First-principles data

- Ba3Zn2Sn2 [C2/m], substitutional Hg impurity at the Zn site (Hg_Zn), 1 out of 8: HSE06 ΔE_sub -0.60 eV
- Ti2Nb2GaC3 [P63/mmc]: PET-OMat-S (machine-learned potential) G_H 118.4 GPa, E_Hill 292.1 GPa, elastic tensor component C11 350.6 GPa, elastic tensor component C12 110.6 GPa, elastic tensor component C13 109.8 GPa, elastic tensor component C33 290.8 GPa
- Co4InO8 [F-43m]: r2SCAN theoretical energy gap 0.00 eV
- Ti4FeNi [P4/mmm]: OFR2 average DOS within approximately ±0.2 eV of the Fermi level 0.887 states/eV per atom
- ordered Ge0.6Si0.4 [Imm2], neutral Ge vacancy (V_Ge) (site 3 of 6), Ge-rich limit, 30-atom supercell: PBEsol defect formation enthalpy ΔH_f 2.96 eV
- La5NiTe2 [Pbam]: PBEsol+DMFT largest paramagnetic-state d-shell local moment at long times 0.115 μ_B, largest instantaneous d-shell magnetic moment 1.047 μ_B, quasiparticle mass enhancement 1/Z 1.051
- Y2MnPt3Si4 [P-4m2], Ni substituting for Mn, 1 in 4: PBEsol average DOS within approximately ±0.4 eV of the Fermi level 0.459 states/eV per atom, spin polarisation of the electronic states near the Fermi level -2.17 %, M_tot per cell 3.369 μ_B, maximum local spin moment 2.901 μ_B
- Ni4Au3Al [Fmmm]: PBEsol+DMFT largest paramagnetic-state d-shell local moment at long times 0.163 μ_B, largest instantaneous d-shell magnetic moment 0.987 μ_B, quasiparticle mass enhancement 1/Z 1.679